DFT results

Calculations on an In atom (with a share of the trapped electrons; neighbours O at 2.15, 2.19, 2.24 and 2.24 Å; nearest metal Ga at 2.66 Å; 4.97 Å from the defect) at interstitial H (charge -1; as a hydroxyl; nearest metals Zn at 2.4 Å, Ga at 2.4 Å, In at 2.6 Å, In at 2.8 Å and Zn at 3.0 Å) in a-In–Ga–Zn–O with cation ratio In:Ga:Zn = 2:1:3 with r²SCAN (remark: a learned potential made the glass; metals trap two of the electrons, and in HSE06 such forms are almost never as stable as charge +1) yield a gain ΔNs in sphere-integrated s-state occupation, referenced to the same atom in the defect-free system of 0.06.
With harmonic transition-state theory on optB88-vdW//rev-vdW-DF2, we obtain for the reaction Ru(CH2CHCHCH2)(PhEt)* → Ru(CH2CHCHCH2)* + PhEt* on Ru(10-15) precovered with 1.2 PhEt per nm² (1.69 nm² cell, PhEt: ethylbenzene) (remark: the same calculation in rev-vdW-DF2 missed its lab check on clean surfaces' barriers; the barrier may be too high, as the path starts above the reactants' lowest state; the saddle has no imaginary mode on a rigid slab; may be too fast, as any rise to the separated fragments isn't counted) a common logarithm of the reaction probability per surface collision from the gas phase at 300 °C, layer blocking not included of 0.0.
With r²SCAN, we obtain for an O atom (bonded to 1 Ga and 3 Zn; 3.36 Å from the defect) at an O vacancy (charge +2; the missing O was bonded to 4 Zn; nearest metals Zn at 2.4 Å, Zn at 2.8 Å, Zn at 3.0 Å, Zn at 3.1 Å and Ga at 3.6 Å) in a-In–Ga–Zn–O with cation ratio In:Ga:Zn = 1:3:6 (remark: not checked against measurements; a learned potential made the glass; includes a lasting rearrangement of the glass; without the cell's charged background, about 0.2 eV higher per unit of positive charge; with the core hole its sign may differ) an initial-state contribution to the O 1s binding energy shift from the average over O atoms in the defect-free film of 0.52 eV and an initial-state O 1s core-level shift (CLS) from the same atom's binding energy in the pristine structure of 0.16 eV.
With rev-vdW-DF2//r2SCAN+rVV10, we obtain for the reaction Hf* + 4 F* + 2 PEt3(g) → Hf vacancy + HfF4(PEt3)2(g) at a top Hf atom (originally bonded to 6 F; already out on the surface, 6.3 Å from its lattice site) on fluorinated m-HfO2(-111) with 18.3 F/nm² (in a rebuilt form of the surface, 1.31 nm² cell) (remark: not checked against measurements; the surface has many rebuilt forms, and lower ones may exist; the surface is metastable, as it has a lower form) a ΔE_rxn per atom removed (overall reaction) of 0.36 eV.
With ωB97X-D3(BJ), we obtain for gaseous SiH(N(CH3)2)2(OCH3) a total dipole moment of 1.84 D.
Calculations on the reaction O-WF5* + N2H4 → O-WF4(NHNH2)* + HF (co-reactant's ligand exchange; following O-H* + WF6 → O-WF5* + HF; the grafted W is bonded to one O of the surface) on α-cristobalite SiO2(101) with 4.9 single silanols per nm² (1.63 nm² cell) with rev-vdW-DF2//r2SCAN+rVV10 (remark: r2SCAN+rVV10 missed its lab check on barriers; a higher saddle may lie on the way; a lower path may exist; the path ends above the lowest product, and the step's own rise may be far lower) yield an overall kinetic barrier for reaction and desorption (largest cumulative climb between any state and a later one) of 1.39 eV.
With r²SCAN, we obtain for a Ga atom (neighbours O at 1.83, 1.85 and 1.87 Å; H at 1.61 Å; nearest metal Zn at 3.02 Å; 1.61 Å from the defect) at an O vacancy holding one H (charge +1; as H on metal; the missing O was bonded to 2 Ga and 2 Zn; nearest metals Ga at 1.8 Å, Ga at 1.9 Å, Zn at 2.5 Å, Zn at 2.7 Å and Zn at 3.3 Å) in a-In–Ga–Zn–O with cation ratio In:Ga:Zn = 1:1:4 (remark: such values missed their lab check; a learned potential made the glass; includes a lasting rearrangement of the glass) a C_Q(⁷¹Ga) of 9.8 MHz and a ηQ of 0.63.
With ωB97M-V//ωB97X-D3(BJ), we obtain for the gas-phase conversion of SiCl3F to SiCl2F2 via protonolysis by HF with release of HCl a ΔH_rxn at 298 K of -54.5 kJ/mol, a Gibbs free energy of reaction at 100 °C and 1 bar of -56.3 kJ/mol, a Gibbs free energy of reaction at 200 °C and 1 bar of -56.8 kJ/mol, a Gibbs free energy of reaction at 300 °C and 1 bar of -57.2 kJ/mol and a Gibbs free energy of reaction at 400 °C and 1 bar of -57.5 kJ/mol.
With r2SCAN+rVV10//rev-vdW-DF2, we obtain for the reaction SiH3Cl* → SiH3* + Cl* on Ru/Si-terminated CsCl-type RuSi(110) precovered with 14.4 Si per nm² (0.97 nm² cell) (remark: the same calculation in rev-vdW-DF2 missed its lab check on clean surfaces' barriers; it binds differently on the clean surface) a change in transition-state energy from the clean surface, with both energies relative to the gas of 1.66 eV.
With rev-vdW-DF2, we obtain for atomic B on the Si-terminated C49-TiSi2(021) surface (axes a < c < b, 1.2 B atoms/nm², most stable site) (remark: this method missed its lab check on pure metals; the real surface would probably be partly covered by its own adatoms) an energy change on dissociating gaseous BH3 into one B adatom and 3/2 H2(g) (negative if energy is released) of -0.78 eV.
With HSE06 on r2SCAN geometries, we obtain for an O atom (bonded to 2 Ga and 1 Zn; 3.90 Å from the defect) at an O vacancy with one H 2.0 Å away (charge -1; as H on metal; the missing O was bonded to 1 In and 2 Ga; the metals nearest to the vacant site are In at 1.5 Å, Ga at 2.0 Å, Ga at 2.6 Å, Zn at 3.3 Å and Ga at 3.4 Å) in a-In–Ga–Zn–O with cation ratio In:Ga:Zn = 2:3:1 (remark: such values missed their lab check; a learned potential made the glass; it may ionize in a larger cell; metals trap two of the electrons, and in HSE06 such forms are almost never as stable as charge +1) a ¹⁷O quadrupolar coupling constant C_Q of 5.42 MHz.
Calculations on cubic BN (F-43m) with Cd at 1.56% of the B positions and a dopant density of 1.3 × 10²¹ /cm³ (periodic array of neutral dopants, at the undoped r2SCAN lattice, no spin-orbit coupling) with r²SCAN (remark: not checked against measurements) yield an unfolded valence-band group velocity relative to the undoped host at the one-hole-per-dopant Fermi level of 0.88, a spectral weight retained by the unfolded valence band at the level one hole per dopant would reach of 75 %, a percentage of valence-band character on Cd at the hole Fermi level for one hole per dopant of 2.3 % and a share of the band on the replaced atom before doping, valence band, at the level that one hole per dopant would reach of 0.2 %.
Calculations on the gas-phase conversion of WO(CH3O)2Cl2 to WO(CH3O)3Cl via protonolysis by CH3OH with release of HCl with r2SCAN-D4//ωB97X-D3(BJ) (remark: the same calculation in ωB97M-V missed its lab check on transition metals' reaction enthalpies) yield a ΔH_rxn at 298 K of 9.7 kJ/mol.
Calculations on the gas-phase dissociative ionization e⁻ + HfCp(NMe2)2 → HfCp(NMe2) + NMe2⁺ (rearranged) + 2 e⁻ with ωB97M-V//ωB97X-D3(BJ) (remark: not checked against measurements; spin-contaminated) yield a thermochemical threshold Eth(0 K) of 9.63 eV.
Calculations on an O atom (neighbours Ga at 1.88 Å (which has 4 O), Ga at 2.01 Å (5 O), In at 2.13 Å (5 O), In at 2.45 Å (5 O); 3.39 Å from the defect) at an O vacancy (charge 0; the missing O was bonded to 1 In, 1 Ga and 2 Zn; nearest metals In at 1.7 Å, Zn at 1.9 Å, Zn at 2.2 Å, Ga at 2.6 Å and In at 3.6 Å) in a-In–Ga–Zn–O with cation ratio In:Ga:Zn = 3:2:1 (1 eV broadening, energy scale calibrated to ZnO's measured peak) with LAK with a full core hole on r2SCAN geometries (remark: such values missed their lab check; a learned potential made the glass; includes a lasting rearrangement of the glass) yield an O K-edge onset energy (σ = 0.25 Mb) of 532.45 eV, a normalized first moment of the O K-edge XAS spectrum over 528–548 eV of 538.39 eV, an oxygen K-edge absorption peak energy (1st of 3 peaks) of 534.1 eV, an O K-edge XAS peak position (peak 2 of 3) of 537.7 eV and a position of the 3rd of 3 oxygen K-edge X-ray absorption peaks of 546.8 eV.
Calculations on the reaction AsH3(g) → AsH2* + H* (dissociative adsorption; AsH2 goes to the Al adatom and H to the N rest atom) at an adatom and the nearest rest atom (bare Al and bare N) on clean Al-adatom AlN(000-1)-(2×2) surface (1.00 nm² cell) with r2SCAN+rVV10 yield a zero-point energy correction to the adsorption energy before reaction of 0.06 eV and a zero-point energy correction to the reaction energy from the separated reactants to the product of 0.13 eV.
With HSE, we obtain for interstitial Rh in β-Si3N4 (space group P63/m) (charge +2, spin 1/2, about Ci symmetry, nucleus: Rh with 6 N at 2.29 to 2.49 Å, part of the defect and with the most spin) a local spin population from Voronoi analysis of 0.783 electrons, a site-projected net spin of s character (PAW sphere) of 0.004 electrons, a l = 1 component of the spin population in the atom's PAW sphere of -0.001 electrons and an atomic d spin population ρd (PAW sphere) of 0.758 electrons.
Calculations on an iridium substitutional on hafnium in m-hafnium(IV) oxide (charge +2, spin 3/2, about C1 symmetry, nucleus: O with 1 Ir at 1.86 Å and 2 Hf at 2.17 to 2.23 Å, 1.86 Å from the atom with the most spin) with HSE (remark: the ground state is unsure) yield a l = 1 component of the spin population in the atom's PAW sphere of 0.233 electrons.
With PBEsol with a finer k-mesh on r2SCAN+rVV10 geometries, we obtain for a shorted FeCAP made of (001)-oriented Pca21 ZrO2 and (111)-oriented, titanium-terminated TiN electrodes (8 cation planes thick, rock-salt TiN strained to fit the film, abrupt single-domain model, polarization counted from cubic fluorite, with 1/2 O added for each outermost cation at its top interface, polarized away from the top interface) (remark: the same calculation in HSE06 missed its lab check; a band edge is near the Fermi level in r2SCAN+rVV10, so carriers may spill into the film; electrons in the film probably pin an interface's barrier) a Schottky barrier for electrons ΦBn (P away from the contact) of 0.49 eV, an n-type Schottky barrier with polarisation pointing towards the interface of 0.24 eV, a depth of the valence-band maximum below the electrode Fermi level (P away from the interface) of 3.37 eV and a p-type Schottky barrier with polarisation pointing towards the interface of 3.62 eV.
Calculations on magnesium hopping between interstitial positions in iridium(IV) oxide (space group P4_2/mnm) with r²SCAN (remark: not checked against measurements; a structure wasn't relaxed in its final electronic state) yield a dissolution energy of Mg at the rate-limiting saddle point (reference: bulk magnesium) of -0.76 eV.
Calculations on oxygen interstitial close to the amorphous HfO2/amorphous InGa3Zn2O8 interface (0.4 Å into the amorphous InGa3Zn2O8 from interface 2, bonded to 1 Ga + 1 Hf + 1 O at charge 0, bonded to 1 Ga + 2 Hf + 1 Zn at charge -2) with r²SCAN (remark: one site in one model; the glass itself may hold the carrier; the same calculation in HSE06 missed its lab check) yield an ε(0/-2) − E_VBM, a-InGa3Zn2O8 of 0.94 eV.
Calculations on the aqueous [TiF4(OH)(H2O)]²⁻ ion (octahedral, doublet) with B3LYP-D4/C-PCM with no outer waters yield a highest vibrational wavenumber in the harmonic approximation of 3839 cm^-1.
Calculations on an O atom (neighbours Ga at 1.84 Å (which has 4 O), Ga at 1.90 Å (4 O), Ga at 1.91 Å (4 O); 2.87 Å from the defect) at an O vacancy holding one H (charge +1; as H on metal; the missing O was bonded to 1 Ga and 2 Zn; nearest metals Zn at 1.6 Å, Zn at 1.9 Å, Ga at 2.8 Å, Ga at 3.2 Å and Ga at 3.4 Å) in amorphous Ga-Zn-O with Ga:Zn = 1:1 with r²SCAN (remark: not checked against measurements; a learned potential made the glass; includes a lasting rearrangement of the glass; without the cell's charged background, about 0.2 eV higher per unit of positive charge; with the core hole its sign may differ) yield an initial-state contribution to the O 1s binding energy shift from the average over O atoms in the defect-free film of 0.41 eV and an initial-state O 1s core-level shift (CLS) from the same atom's binding energy in the pristine structure of 0.20 eV.
With HSE06 on r2SCAN geometries, we obtain for an O atom (bonded to 3 In at 2.04 to 2.11 Å) (the lower in coupling of 2 such) in amorphous form of In2O3 (defect-free, quenched sample 5) (remark: such values missed their lab check; a learned potential made the glass) a ¹⁷O quadrupolar coupling constant C_Q of 5.28 MHz.
With ωB97X-D3(BJ), we obtain for an intermediate of the gas-phase protolysis Co(EtCp)2 + HCl → Co(EtCp)Cl + EtCpH (doublet, whose only reacting bonds are the old Co-C and the new H-C; EtCpH: 1-ethylcyclopentadiene) a ΔS(298 K, 1 bar) relative to separated reactants of -137.8 J/(mol K), a sum of Hirshfeld charges on the atoms of the first reactant of 0.52 e and a net spin population on the first reactant fragment of 0.97.
Calculations on a suspended (111)-oriented film, 1.19 nm in thickness, of metallic silver (space group Fm-3m) (5 atomic layers, with 6.9 O atoms/nm² adsorbed in an ordered layer on the top face, 300 K, current along [10-1]) with RPBE on rescaled r2SCAN geometries (remark: not checked against measurements) yield a G_ball/W of 8.93 G₀/nm, a G_ballistic/A of 0.570 ×10¹⁵ S/m², a ratio of ballistic conductance per cross-sectional area to that of the bulk of 0.657, a σ/σ_bulk in the constant relaxation time approximation with τ = τ_bulk of 0.473, a ratio of majority-spin to total ballistic conductance of 53 % and a ballistic conductance relative to the clean film along the same crystal direction of 0.649.
With rev-vdW-DF2 on r2SCAN+rVV10 geometries, we obtain for one Bi atom on substrate-free monolayer 1H-MoTe2 with an isolated O_Te point defect in the top Te sublayer (remark: the same calculation in r2SCAN+rVV10 missed its lab check) an E_bind at the most favourable binding site, free-atom reference, positive when bound of 0.63 eV, a relative energy of the permeation transition state (reference: isolated atom) of 2.27 eV, a most favorable site energy, adatom on the perfect sheet as reference of -0.18 eV and a saddle-point energy for permeation through the sheet, relative to an adatom on the pristine sheet of 2.72 eV.
With PBEsol on HSE06 geometries, we obtain for an O vacancy (charge +2; 3.9 Å into the amorphous SiO2 from the interface at the Si face (0001) of 4H-SiC; nearest its centre are O at 2.3 Å, Si at 2.3 Å and Si at 2.5 Å) in a stack of nitrided SiO2 on the 4H-SiC{0001} faces (remark: atoms' shifts narrowly missed their lab check; one small model of the interface) an initial-state contribution to the defect-induced O 1s binding-energy shift of an atom 2.3 Å from the defect's center of 1.60 eV, an initial-state contribution to the defect-induced Si 2p binding-energy shift of an atom 2.3 Å from the defect's center of 2.48 eV, an initial-state contribution to the defect-induced Si 2p binding-energy shift of an atom 2.5 Å from the defect's center of 1.47 eV, an initial-state contribution to the defect-induced O 1s binding-energy shift of an atom 2.6 Å from the defect's center of 2.46 eV, an initial-state ΔBE(O 1s) due to the defect (single atom, lower ΔBE of 2 site types 2.8 Å from defect center) of 1.66 eV and a defect-induced O 1s XPS binding energy shift in the initial-state approximation for the one atom of the higher-valued of 2 types located 2.8 Å from the center of the defect of 2.48 eV.
With HSE06 on r2SCAN geometries, we obtain for an O atom (bonded to 4 Zn at 1.93 to 1.99 Å) in amorphous In-Zn-O with In:Zn = 1:5 (defect-free, quenched sample 5) (remark: such values missed their lab check; a learned potential made the glass) a ¹⁷O quadrupolar coupling constant C_Q of -2.34 MHz.
With GGA-PBEsol, we obtain for the band of the umbrella of CH3 bonded to Ga (mixed with the umbrella of CH3 bonded to two Zn; one mode per cell) at the reacting site after the step AlMe2* → AlMe* + Me* (earlier: AlMe3 monomer dissociates at its bond to Me) on a-InGaZnO4, bare surface (1.2 nm² cell) (remark: not checked against measurements; one small patch, and a learned potential made the glass; the product may have lower forms) an IR intensity per cell from the dynamic dipole normal to the surface of 1.0 km/mol.
Calculations on a substrate-free ZrO2 film with a thickness of 12 cation layers, cut parallel to the (011) plane of the polar Pca21 crystal (polar axis c, with 3 H2O taken up on each face and 1 × (H⁺ taken off on the positive face and H⁺ added on the negative face) per 38 Å² cell) with PBEsol on r2SCAN+rVV10 geometries (remark: not checked against measurements; the bare film is only metastable) yield an energy change per cell on H2O uptake, relative to the bare film (negative if favourable) of -9.622 eV.
Calculations on a Cl atom (bonded to P, and to Ni of the surface; one of 2 alike) of intact adsorbed PCl3 on clean NiSi(010) surface (indexed in Pnma with b as the shortest axis) (coverage 0.89 per nm²) with r2SCAN+rVV10 (remark: the thin slab distorts; the surface is metastable, as it has a lower form; at best metastable, as a reacted form is lower) yield a Cl-P bond distance of 2.34 Å, a Cl–Ni bond length to the surface of 2.27 Å and a z − z(top heavy atom of the adsorbate-free surface) of 2.1 Å.